Q: What does r2SCAN+rVV10 give for AlMe2(OiPr) adsorbed on α-cristobalite SiO2(101) with 2.4 OSiMe3 and 2.4 OH per nm² (coverage 0.61 per nm², intact) (remark: distant slab atoms move, so it may depend on the cell's size; one of several forms of this termination)?
A: The deformation energy of the surface is 0.48 eV, the deformation energy of the adsorbate is 0.27 eV, the interaction energy of the deformed adsorbate and surface is -1.89 eV and the nonlocal dispersion term of the adsorption energy is -0.71 eV.

Task: estimate the LAK on r2SCAN geometries result for an O atom (bonded to 1 In and 2 Ga; 2.94 Å from the defect) at an O vacancy holding one H (charge -1; as H on metal; the missing O was bonded to 2 In, 1 Ga and 1 Zn; nearest metals Zn at 1.8 Å, In at 1.8 Å, Ga at 1.9 Å, In at 2.7 Å and Ga at 3.3 Å) in melt-quenched amorphous InGaZnO4 (quench rate 270 K/ps) (remark: such values missed their lab check; a learned potential made the glass; it may ionize in a larger cell; metals trap two of the electrons, and in HSE06 such forms are almost never as stable as charge +1; includes a lasting rearrangement of the glass).
Answer: quadrupole coupling C_Q of ¹⁷O 5.62 MHz

Task: estimate the RPBE//rev-vdW-DF2 result for the reaction Ru(cymene)(tmm)* → Ru(CH2C(CH)CH2)(cymene)* + H* on Ru(0001) precovered with 10.1 H per nm² (1.59 nm² cell, cymene: p-cymene, tmm: trimethylenemethane) (remark: the search may have missed a lower arrangement of the layer; any barrier to entering the layer is left out; the top lies below the separated reactants or products).
Answer: energy of the transition state relative to the gas-phase reactant 1.06 eV

Q: What does PBEsol ΔSCF on r2SCAN+rVV10 geometries give for a C atom (bonded to N and 2 C; C-N 1.36 Å, C-C 1.40 to 1.41 Å) of intact adsorbed benzotriazole on clean (0001)-oriented α-Al2O3 surface (coverage 0.73 per nm²) (remark: its lab check passed, but had no case like this)?
A: The core-level C 1s binding energy (from the vacuum level of the adsorbate-free surface, calibrated to one measured line) is 290.99 eV.

Q: What does ωB97M-V//r2SCAN+rVV10 give for the reaction HfBr* + 3 Cl* → Hf vacancy + HfCl3Br(g) at a top Hf atom (originally bonded to 4 O and 3 Cl) on chlorinated monoclinic HfO2(-111), with 9.2 Cl per nm² (1.31 nm² cell) (remark: not checked against measurements; includes the strain of a crowded layer; may include a rearrangement of the surface)?
A: The desorption energy of the etch product is 1.75 eV.

Q: What does r2SCAN+rVV10 give for the band of the rock of SiH3 bonded to Si (mixed with the motion of the slab's own bonds; 2 modes per cell) at the reacting site after the step SiH4(g) → SiH3* + H* (at two bonded surface atoms (bare Si and bare Si)) on H-terminated Si(110) (apart from the reaction site) (1.3 nm² cell) (remark: the product may have lower forms)?
A: The harmonic wavenumber (intensity-weighted mean) is 531 cm-1.